[r2SCAN+rVV10] initially bare Ta(110), after adsorbing 9.8 Cl per nm², 0.92 nm² cell: avg. Bader partial charge, added Cl on 3 Ta = -0.67 e, average Cl-Ta distance for added Cl with 3 bonded Ta neighbors = 2.567 Å
[BEEF-vdW on rev-vdW-DF2 geometries] clean θ-TaN(0001) (Ta-terminated), ordered monolayer of the carboxylic acid C5H10O2 (R-COOH → RCOO* + ½ H2, R = butyl), 5.38 molecules per nm², 2 per cell (remark: not checked against measurements): Φ_bare = 5.25 eV
[r2SCAN+rVV10//rev-vdW-DF2] the reaction Ti(CH3)Cl3* → Ti(CH2)Cl3* + H* on Si-terminated C54-TiSi2(111) precovered with 3.7 N(CH3)2 per nm², 1.36 nm² cell (remark: the same calculation in rev-vdW-DF2 missed its lab check on clean surfaces' barriers; the barrier may be far too high, as the path may not begin at the reactant's lowest pose): activation energy (E_a) relative to the adsorbed reactant state = 1.27 eV, transition-state energy relative to the gas-phase reactant = 0.68 eV
[harmonic transition-state theory on rev-vdW-DF2] the reaction N(CH3)2* → CH3NCH2* + H* on Co/Si-terminated CoSi(100) precovered with 12.8 Si per nm², 1.17 nm² cell (remark: this method missed its lab check on clean surfaces' barriers; the barrier may be too high, as the path starts above the reactants' lowest state; the surface itself rearranges): log10(k_f/s⁻¹) at 200 °C = -1.9, log10(k_f/s⁻¹) at 300 °C = 0.8, log10(k_f/s⁻¹) at 400 °C = 2.7
[harmonic transition-state theory on RPBE//rev-vdW-DF2] step H₂O* + I* → HI* + OH* on Mo(321) with a preadsorbed I coverage of 6.3 nm⁻², 1.11 nm² cell (remark: an adsorbed state may be short-lived): log10 of the reverse reaction rate per site in s⁻¹ at unit coverages and 300 °C = 5.3
[r2SCAN-D4/SMD//B3LYP-D4] the aqueous cleavage of the Si-Si bond of SiH3-SiH3 (a cluster model of silicon) by F⁻, 1 further explicit water, etchant at 1 mol/L, associative path (remark: this method missed its lab check; the change with temperature is unreliable; rough, as its top isn't a saddle; with so few waters the barrier may be far off): log10 of the per-bond transition state theory rate in s⁻¹ at 80 °C in 1 M etchant = 4.3
[r2SCAN-D4/SMD//B3LYP-D4] Si–N bond-breaking reaction between HF and SiF₂-NH in the Si3N4 model ring SiF₂NH(SiH₂NH) under aqueous conditions, 3 further explicit waters, etchant at 1 mol/L, associative path (remark: this method missed its lab check): complexation free energy at 25 °C (reactant complex minus separated reactants) = 27.8 kJ mol⁻¹, G_rel of the Si–F bond-forming, H-transfer transition state TS1 (25 °C, zero at separated reactants) = 25.8 kJ mol⁻¹, Gibbs free energy at 25 °C of adduct intermediate Int1 referenced to the infinitely separated reactants = 7.1 kJ mol⁻¹, ΔG of the second intermediate vs. separated reactants (adduct, 25 °C) = -76.6 kJ mol⁻¹, product-complex free energy at 25 °C, referenced to the free reactants = -141.1 kJ mol⁻¹
[rev-vdW-DF2] (101) surface of α-cristobalite SiO₂ with 4.9 Q³ silanols/nm², band of the symmetric C-H stretch of CH3 bonded to C (one mode per cell) at the reacting site after the step O-MoCl4* + BEt3 → O-MoEtCl3* + BEt2Cl (earlier: MoCl5 binds at O-H and loses Cl as HCl), 1.6 nm² cell (remark: not checked against measurements; the product may have lower forms): infrared band strength per cell for out-of-plane polarisation = 0.2 km/mol
[rev-vdW-DF2 on r2SCAN+rVV10 geometries] a-Y₂O₃, reaction Y-O + NH3 → Y-NH2 + H-O of one molecule with one Y-O bond, at one 2.44 Å bond picked as typical, with the attacked Y bonded to 6 O, and the leaving O to 4 Y at angles of 100°, 106° and 142° to the bond (remark: barely checked against measurements; a learned potential made the glass; other bonds change too; probably about 0.2 eV too low, to judge by coupled cluster on molecules; the search is unsure in glasses with a metal; includes the molecule's move from another atom, where it may react more easily; the attacked bond doesn't fully break): activation energy relative to the molecule's lowest-energy state next to the bond = 1.49 eV
[HSE06 hybrid DFT] regular O atom (as a self-trapping site) near the interface of amorphous Al2O3 on amorphous InGa3Zn2O8, 1.9 Å into the amorphous Al2O3 from interface 2, at a site bonded to 2 Al (remark: one site in one model; the glass itself may hold the carrier; this method missed its lab check; includes rebonding): E − E_V of amorphous InGa₃Zn₂O₈ for the vertical +1 → 0 transition = 2.77 eV, E_relax after vertical transition (+1 → 0) = 1.91 eV, configuration-coordinate difference ΔQ between the +1 and 0 charge states = 4.5 amu^½ Å
[PBEsol on HSE06 geometries] wurtzite AlN in P6₃mc, no. 186, Sc_Al–Hf_Al complex, charge -1, spin 1, about Cs symmetry, nucleus: Al with 4 N at 1.87 to 1.92 Å, 4.63 Å from the atom with the most spin (remark: the sign means little, as η is near 1): ²⁷Al nuclear quadrupole coupling constant (NQCC) = -1.71 MHz
[rev-vdW-DF2] Zr in place of one W atom 5.1 Å below the Si-terminated tetragonal WSi2(112) surface: height h of Zr above the top atoms of the bare surface = -5.07 Å, distance of Zr from the ideal lattice position = 0.04 Å, d_min(Zr–Si) = 2.66 Å, d_min(Zr–W) = 3.21 Å, QTAIM charge of Zr = 1.15 e, maximum host-atom displacement = 0.15 Å